Within LDA+SOC, orthorhombic UIrSi (Pnma, No. 62) is found to have a calculated band gap of 0.00 eV.

Within PET-MAD-S 1.6 (machine-learned potential), orthorhombic cesium lead iodide (Cmcm, No. 63) is found to have a bulk modulus of 15 GPa. When CsPbI3 (orthorhombic Pnma) is measured, the bulk modulus is 27.7 GPa (298 K, synchrotron XRD).

tetragonal Ba$_{2}$MoO$_{5}$ (I4mm, No. 107) was studied in TPSS (remark: doubtful), where its hole mass (harmonic mean over directions) equals 4.254 m_e.

Within DFT (PBEsol), Au8SiGe3S12 (P1) is found to have an electron effective mass of 1.12 electron masses.

AgCu2GaTe4 (I-42m) was studied in r2SCAN meta-GGA, where its volume equals 27.5 Å³ per atom.

Within SevenNet-0 (machine-learned potential), tetragonal Na$_{2}$Li$_{2}$SeTe (P4mm, No. 99) is found to have a lowest optical phonon at the zone centre (negative if imaginary) of 72.76 cm⁻¹.

Within DFT (PBEsol), Ta2Ir5Co (Amm2) is found to have a volume of 14.2 Å³ per atom.

Within HSE06 hybrid DFT, orthorhombic RuGa$_{2}$ (Fddd, No. 70) is found to have a calculated band gap of 0.60 eV. When it is measured, the band gap is 0.42 eV (thermal gap).

RbRuO3 (R-3m) was studied in MACE-MPA-0 (machine-learned potential), where its formation energy equals -1.27 eV per atom.

Sc4AlInSi4 (P4/m) (+6.75% shear strain between [110] and [001]) was studied in r2SCAN meta-GGA, where its reflectance at 589 nm equals 51.80 %, its refractive index at 589 nm equals 3.788, its extinction coefficient at 589 nm equals 2.917, its refractive index at 193 nm equals 1.567 and its extinction coefficient at 193 nm equals 2.404.

Within DFT (PBEsol), tetragonal SrAg$_{2}$Si$_{2}$ (I4/mmm, No. 139) (ε$_{biax}$ = -2% in the (001) plane) is found to have a calculated band gap of 0.00 eV.

Within DFT-LDA, cubic Hf$_{4}$GaSe$_{8}$ (F$\bar{4}$3m, No. 216) is found to have a density of states within about 0.4 eV of the Fermi level of 0.451 states/eV per atom.

tetragonal Hf$_{2}$CoIn (P4/mmm, No. 123) was studied in DFT-LDA (remark: doubtful), where its formation energy equals -0.31 eV per atom.

Within MS2, rhombohedral MoPd (R$\bar{3}$m, No. 166) is found to have a density of states within about 0.2 eV of the Fermi level of 1.023 states/eV per atom and a mean Fermi velocity of 5.464 10⁵ m/s.

Within HSE06@PBE, trigonal Ga$_{8}$Se$_{5}$S$_{3}$ (P3m1, No. 156) (ε$_{biax}$ = +2% in the (0001) plane) is found to have a calculated smallest direct gap of 1.478 eV.

Within HSE06 hybrid DFT, tetragonal Ti$_{2}$MnIn (P4/mmm, No. 123) (under 8 GPa) is found to have a calculated band gap of 0.00 eV.

Within DFT (PBEsol), rhombohedral LaCrSe$_{3}$ (R$\bar{3}$, No. 148) is found to have a volume of 22.3 Å³ per atom.

Within SevenNet-0 (machine-learned potential), hexagonal Mn$_{3}$PbGe$_{2}$ (P6/mmm, No. 191) is found to have a shear modulus (Hill average) of 45.91 GPa, a Young's modulus (Hill average) of 117.0 GPa, an elastic constant C11 of 134.7 GPa, an elastic constant C12 of 43.81 GPa, an elastic constant C13 of 64.53 GPa and an elastic constant C33 of 175.4 GPa.

Within r2SCAN meta-GGA, scheelite lutetium orthovanadate is found to have an electron effective mass of 2.25 electron masses.

Cs2TeCl4Br2 (I4/mmm) was studied in PET-MAD-S 1.6 (machine-learned potential), where its shear modulus (Hill average) equals 6.41 GPa, its Young's modulus (Hill average) equals 16.26 GPa, its elastic constant C11 equals 20.26 GPa, its elastic constant C12 equals 5.60 GPa, its elastic constant C13 equals 9.03 GPa and its elastic constant C33 equals 17.21 GPa.

Within MS0, tetragonal Rb$_{2}$GeBr$_{4}$ (I4/mmm, No. 139) is found to have a formation energy of -1.41 eV per atom.

Within HSE06+D3, CSe2 (P42/mnm) (at 2 GPa) is found to have a lowest optical phonon at the zone centre (negative if imaginary) of 39.49 cm⁻¹.

cubic Sr$_{2}$VGeO$_{6}$ (Fm$\bar{3}$m, No. 225) was studied in PBEsol+DMFT (remark: doubtful: the cells may differ in a second way, such as a distortion that only some of them made, so their differences needn't come from the stated change), where its calculated band gap equals 0.50 eV.

Within r2SCAN meta-GGA, cubic Pd$_{7}$Pb (Fm$\bar{3}$m, No. 225) (under 6 GPa) is found to have a lattice constant a of 7.887 Å, a density of 12.89 g/cm³, a mean distance to the nearest neighbour of 2.789 Å, a shortest distance from Pb to its first shell of neighbours of 2.789 Å, a longest distance from Pb to its first shell of neighbours of 2.789 Å and a change in volume of -3.279 %.